DFT results

We ran ωB97M-V//ωB97X-D3(BJ) on the gas-phase DEA reaction e⁻ + RhO → Rh⁻ + O (remark: not checked against measurements; an atom's spin-orbit lowering may be too small) and found that its 0 K thermochemical threshold energy is 3.04 eV.